ωB97M-V//ωB97X-D3(BJ) predicts that the gas-phase dissociative electron attachment e⁻ + Ta(OMe)4 → Ta(OMe)3 + OCH3⁻ (remark: not checked against measurements) has a thermochemical threshold Eth(0 K) of 2.26 eV.
B2GP-PLYP-D3(BJ)//ωB97X-D3(BJ) predicts that the gas-phase dissociative electron attachment e⁻ + AcOMe → CH3C(O)OCH2⁻ + H (parent molecule: methyl acetate) (remark: not checked against measurements) has a thermochemical threshold Eth(0 K) of 3.67 eV.
ωB97M-V//ωB97X-D3(BJ) predicts that the gas-phase ion-pair formation e⁻ + ZnH(NiPr2) → ZnH⁻ + NiPr2⁺ (rearranged) + e⁻ (remark: not checked against measurements) has a thermochemical threshold Eth(0 K) of 7.36 eV.
CCSD(T)//ωB97X-D3(BJ) gives the gas-phase ion-pair formation e⁻ + EtOH → CH3CHOH⁺ + H⁻ + e⁻ (parent molecule: ethanol) (remark: not checked against measurements) a thermochemical threshold Eth(0 K) of 10.02 eV.
r2SCAN-D4//ωB97X-D3(BJ) predicts that the gas-phase dissociative electron attachment e⁻ + AsCl2(NEt2) → AsCl2 + NEt2⁻ (remark: not checked against measurements) has a thermochemical threshold Eth(0 K) of 1.70 eV.
ωB97M-V//ωB97X-D3(BJ) gives dissociative electron attachment to gas-phase TaO2Cl yielding TaO2⁻ + Cl (remark: not checked against measurements) a thermochemical threshold Eth(0 K) of 2.35 eV.
ωB97M-V//ωB97X-D3(BJ) gives the loss of Cl⁻ from TiCl3I on gas-phase electron attachment to leave neutral TiCl2I (remark: not checked against measurements; unsure, as CCSD(T) disagrees) a thermochemical threshold Eth(0 K) of 0.02 eV.
ωB97M-V//ωB97X-D3(BJ) predicts that the gas-phase dissociative ionization e⁻ + AlCl3(thf) → AlCl2(thf)⁺ + Cl + 2 e⁻ (thf: tetrahydrofuran) (remark: not checked against measurements) has a thermochemical threshold Eth(0 K) of 10.99 eV.
PBE0-D3(BJ)//ωB97X-D3(BJ) gives the gas-phase dissociative ionization e⁻ + InMe2(Me-amd) → InMe2 + Me-amd⁺ (rearranged) + 2 e⁻ (Me-amd: N,N'-dimethylacetamidinato) (remark: not checked against measurements) a thermochemical threshold Eth(0 K) of 11.68 eV.
ωB97M-V//ωB97X-D3(BJ) predicts that the dissociative (e,2e) reaction of gas-phase HCOCl leading to neutral ClCO and the H⁺ ion (remark: not checked against measurements) has a thermochemical threshold Eth(0 K) of 17.32 eV.
B2GP-PLYP-D3(BJ)//ωB97X-D3(BJ) predicts that the gas-phase ion-pair formation e⁻ + AlMe3(NCMe) → AlMe2(NCMe)⁺ + CH3⁻ + e⁻ (NCMe: acetonitrile) (remark: not checked against measurements) has a thermochemical threshold Eth(0 K) of 8.15 eV.
ωB97M-V//ωB97X-D3(BJ) predicts that the gas-phase dissociative ionization e⁻ + NbCl5(AsH3) → NbCl4(AsH3) + Cl⁺ + 2 e⁻ (remark: not checked against measurements) has a thermochemical threshold Eth(0 K) of 15.74 eV.
PBE0-D3(BJ)//ωB97X-D3(BJ) predicts that the electron-induced cleavage of a free GaH(PH3) molecule into neutral GaH, the PH3⁺ fragment ion and 2 outgoing electrons (remark: not checked against measurements) has a thermochemical threshold Eth(0 K) of 10.03 eV.
B2GP-PLYP-D3(BJ)//ωB97X-D3(BJ) gives the gas-phase dissociative ionization e⁻ + AlCl(NH2) → Al(NH2)⁺ + Cl + 2 e⁻ (remark: not checked against measurements) a thermochemical threshold Eth(0 K) of 11.66 eV.
B2GP-PLYP-D3(BJ)//ωB97X-D3(BJ) gives the gas-phase dissociative ionization e⁻ + RhCp(CO)(py) → Rh(CO)(py)⁺ + Cp + 2 e⁻ (py: pyridine) (remark: not checked against measurements; a ground state's spin is unsure) a thermochemical threshold Eth(0 K) of 9.98 eV.
r2SCAN-D4//ωB97X-D3(BJ) gives the gas-phase dissociative ionization e⁻ + RhCp(py) → RhCp + pyridine⁺ + 2 e⁻ (py: pyridine) (remark: not checked against measurements) a thermochemical threshold Eth(0 K) of 11.11 eV.
PBE0-D3(BJ)//ωB97X-D3(BJ) predicts that the gas-phase ion-pair formation e⁻ + WHCl2 → WHCl⁺ + Cl⁻ + e⁻ (remark: not checked against measurements) has a thermochemical threshold Eth(0 K) of 9.18 eV.
B2GP-PLYP-D3(BJ)//ωB97X-D3(BJ) gives the gas-phase dissociative electron attachment e⁻ + BMe2(OMe) → BMe2 + OCH3⁻ (remark: not checked against measurements) a thermochemical threshold Eth(0 K) of 4.31 eV.
r2SCAN-D4//ωB97X-D3(BJ) gives the gas-phase dissociative ionization e⁻ + GaH3(NMe3) → GaH3 + NMe3⁺ + 2 e⁻ (remark: not checked against measurements) a thermochemical threshold Eth(0 K) of 8.58 eV.
B2GP-PLYP-D3(BJ)//ωB97X-D3(BJ) predicts that the gas-phase dissociative ionization e⁻ + CNMe → CN + CH3⁺ + 2 e⁻ (parent molecule: methyl isocyanide) (remark: this method's mean absolute error is over its lab check's limit) has a thermochemical threshold Eth(0 K) of 14.08 eV.
PBE0-D3(BJ)//ωB97X-D3(BJ) gives the gas-phase dissociative electron attachment e⁻ + HfCpCl → HfCp + Cl⁻ (remark: not checked against measurements; a ground state's spin is unsure) a thermochemical threshold Eth(0 K) of 1.95 eV.
PBE0-D3(BJ)//ωB97X-D3(BJ) predicts that the dissociative (e,2e) reaction of gas-phase C6F14 leading to neutral CF3CF2CFCF2CF2CF3 and the F⁺ ion (parent molecule: perfluorohexane) has a thermochemical threshold Eth(0 K) of 22.04 eV.
B2GP-PLYP-D3(BJ)//ωB97X-D3(BJ) gives the dissociative (e,2e) reaction of gas-phase SbF5 leading to neutral SbF4 and the F⁺ ion (remark: not checked against measurements) a thermochemical threshold Eth(0 K) of 21.59 eV.
CCSD(T)//ωB97X-D3(BJ) gives the gas-phase dissociative electron attachment e⁻ + InH2(OiPr) → InH(OiPr)⁻ + H (remark: not checked against measurements) a thermochemical threshold Eth(0 K) of 1.02 eV.
PBE0-D3(BJ)//ωB97X-D3(BJ) gives the dissociative (e,2e) reaction of gas-phase SiCl3I leading to neutral SiCl3 and the I⁺ ion (remark: not checked against measurements) a thermochemical threshold Eth(0 K) of 13.41 eV.
ωB97M-V//ωB97X-D3(BJ) gives the gas-phase ion-pair formation e⁻ + LaH(vinyl)2 → La(vinyl)2⁺ + H⁻ + e⁻ (remark: not checked against measurements) a thermochemical threshold Eth(0 K) of 7.03 eV.
r2SCAN-D4//ωB97X-D3(BJ) predicts that the gas-phase dissociative electron attachment e⁻ + InMe2(OMe) → InMe(OMe) + CH3⁻ (remark: not checked against measurements) has a thermochemical threshold Eth(0 K) of 2.46 eV.
PBE0-D3(BJ)//ωB97X-D3(BJ) gives the gas-phase dissociative ionization e⁻ + MoCl2(PMe3) → MoCl(PMe3) + Cl⁺ + 2 e⁻ (remark: not checked against measurements) a thermochemical threshold Eth(0 K) of 17.02 eV.
PBE0-D3(BJ)//ωB97X-D3(BJ) predicts that the gas-phase dissociative ionization e⁻ + Pd(hfac) → Pd + hfac⁺ (rearranged) + 2 e⁻ (hfac: hexafluoroacetylacetonato) (remark: not checked against measurements) has a thermochemical threshold Eth(0 K) of 13.07 eV.
PBE0-D3(BJ)//ωB97X-D3(BJ) predicts that the gas-phase dissociative ionization e⁻ + InEt(hmds) → In(hmds)⁺ + C2H5 + 2 e⁻ (hmds: bis(trimethylsilyl)amido) (remark: not checked against measurements) has a thermochemical threshold Eth(0 K) of 7.94 eV.
B2GP-PLYP-D3(BJ)//ωB97X-D3(BJ) gives the electron-induced dipolar dissociation of gaseous IrH2Cl into H⁻ and IrHCl⁺ (remark: not checked against measurements) a thermochemical threshold Eth(0 K) of 11.62 eV.
r2SCAN-D4//ωB97X-D3(BJ) predicts that the production of CH2⁻ plus CHCl by dissociative attachment of a free electron to vapor-phase C2H3Cl (parent molecule: chloroethylene) (remark: not checked against measurements; a ground state's spin is unsure) has a thermochemical threshold Eth(0 K) of 6.18 eV.